the TaGeSb(100) surface (P4/nmm) (t<sub>film</sub> = 7.4 Å) was studied in GGA-PBEsol, where its average DOS within approximately ±0.2 eV of the Fermi level equals 0.787 states/eV per atom.

ordered CoGa<sub>0.8</sub>Al<sub>0.2</sub> (P4/mmm) was studied in GGA-PBEsol, where its average DOS within approximately ±0.2 eV of the Fermi level equals 0.618 states/eV per atom.

the Y<sub>4</sub>RuCu<sub>3</sub>(110) surface (P4/mmm) (t<sub>film</sub> = 4.8 Å) was studied in HSE, where its average DOS within approximately ±0.2 eV of the Fermi level equals 0.669 states/eV per atom.

Within HSE, the Sc<sub>4</sub>Ru<sub>3</sub>Ga(10-10) surface (R-3m) (t<sub>film</sub> = 5.2 Å) is found to have an average DOS within approximately ±0.2 eV of the Fermi level of 0.388 states/eV per atom.

Within DFT-LDA, WRh<sub>3</sub> (Pmmn) is found to have an average DOS within approximately ±0.2 eV of the Fermi level of 0.837 states/eV per atom.

the Ru<sub>2</sub>Co<sub>2</sub>CuAl<sub>5</sub>(110) surface (P4/mmm) (t<sub>film</sub> = 8.4 Å) was studied in HSE, where its average DOS within approximately ±0.2 eV of the Fermi level equals 0.368 states/eV per atom.

The (110) surface of Ta3Nb4Mn (P4/mmm) (9.1 Å film) was studied in r²SCAN (remark: doubtful: the cells may be in different spin or electronic states, so their differences needn't come from the stated change), where its average DOS within approximately ±0.2 eV of the Fermi level equals 1.072 states/eV per atom.

Within r²SCAN, the Y<sub>3</sub>Se<sub>2</sub>S<sub>2</sub>(001) surface (C2/m) (t<sub>film</sub> = 6.8 Å) is found to have an average DOS within approximately ±0.2 eV of the Fermi level of 0.358 states/eV per atom.

Within r²SCAN, the Mg<sub>3</sub>TaPd<sub>4</sub>(110) surface (P4/mmm) (t<sub>film</sub> = 6.2 Å) is found to have an average DOS within approximately ±0.2 eV of the Fermi level of 0.476 states/eV per atom.

Within GGA-PBEsol, a film, in (110) orientation, of MgScGa (approx. thickness 9 Å, La instead of the outermost Sc) is found to have an average DOS within approximately ±0.2 eV of the Fermi level of 0.332 states/eV per atom.

Within WC, the La<sub>4</sub>PdZn(101) surface (P4/mcc) (t<sub>film</sub> = 9.3 Å) is found to have an average DOS within approximately ±0.2 eV of the Fermi level of 1.316 states/eV per atom.

The (110) surface of Sc4ZrRu5 (P4/mmm) (9.0 Å film) was studied in HSE, where its average DOS within approximately ±0.2 eV of the Fermi level equals 0.592 states/eV per atom.